Calculated properties

Task: estimate the rev-vdW-DF2 result for hydrogen loss from adsorbed PH₃ (PH₃* → PH₂* + H*) on the Mo/Si-terminated (110) slab of tetragonal MoSi₂.
Answer: stretched P-H bond length in the TS geometry (bond breaking) 1.63 Å, imaginary frequency of the transition state (magnitude, rigid slab) 66 1/cm, Q_ads^TS (Bader, net) -0.21 e and ΔE_ZPE‡ for the forward reaction -0.08 eV